{"formula": "AlH(CH3) adsorbed on Al-terminated RuAl(100) precovered with 3.1 (Cp) per nm²", "case": "slab area 1.61 × 10⁻¹⁴ cm² per cell", "xc": "rev-vdW-DF2", "net atoms-in-molecules (AIM) charge of the adsorbate [e]": 0.40, "work function shift upon adsorption [eV]": -0.16, "top harmonic vibrational frequency of the adsorbed species [1/cm]": 3003}
{"formula": "monoclinic ZrO2", "sg": "P21/c", "case": "Cl on O's site next to Mg on Zr's site, charge -2, spin 1/2, on the O site with 3 Zr at a mean 2.09 Å, about C1 symmetry, nucleus: Zr with 7 O at 2.05 to 2.29 Å, 3.29 Å from the atom with the most spin", "xc": "PBEsol on HSE06 geometries", "Voronoi atomic spin population ρ [electrons]": 0.046}
{"formula": "amorphous Ga-Zn oxide (Ga:Zn = 2:1)", "case": "O atom (bonded to 2 Ga and 1 Zn; 2.76 Å from the defect) at an O vacancy (charge 0; the missing O was bonded to 3 Ga; nearest metals Ga at 1.4 Å, Ga at 2.2 Å, Ga at 2.8 Å, Zn at 3.3 Å and Ga at 3.3 Å)", "xc": "r²SCAN", "remark": "such values missed their lab check; a learned potential made the glass", "oxygen-17 quadrupolar coupling C_Q [MHz]": 6.22, "quadrupolar asymmetry": 0.48}
{"formula": "N substituting for Si near the interface between Si4O5N2 and Si(001)", "case": "distance from interface 1 into the Si: 3.9 Å", "xc": "r²SCAN", "remark": "one site in one model; one charge is only metastable; the same calculation in HSE06 missed its lab check", "+1/0 CTL with respect to the VBM of Si [eV]": -0.08}